Task: estimate the r2SCAN result for Rh$_{2}$Ir$_{7}$C (R3m, rhombohedral).
Answer: energy relative to competing phases 149 meV per atom and DOS at the Fermi level 0.90 per eV per atom

Task: estimate the r2SCAN result for NaPbF$_{3}$ (P6$_{3}$, hexagonal).
Answer: energy relative to competing phases 63 meV per atom

Q: What does r2SCAN give for TiNb$_{2}$ (P$\bar{3}$m1, trigonal)?
A: The energy relative to competing phases is 14 meV per atom.

Task: estimate the r2SCAN result for ZnInGaSe$_{4}$ (I$\bar{4}$, tetragonal).
Answer: energy relative to competing phases 4 meV per atom

Task: estimate the r²SCAN+rVV10 result for SiBPF10 (Cm).
Answer: energy relative to competing phases 24 meV per atom

Q: What does r²SCAN+rVV10 give for Sr$_{4}$Ge$_{4}$SeS$_{7}$ (P2$_{1}$, monoclinic)?
A: The energy relative to competing phases is 37 meV per atom and the cohesive energy is 4.41 eV per atom.

Q: What does r2SCAN give for NaPdAg (Imma)?
A: The energy relative to competing phases is -11 meV per atom.

Task: estimate the r²SCAN+rVV10 result for NaAlTe$_{2}$ (Pna2$_{1}$, orthorhombic).
Answer: energy relative to competing phases 18 meV per atom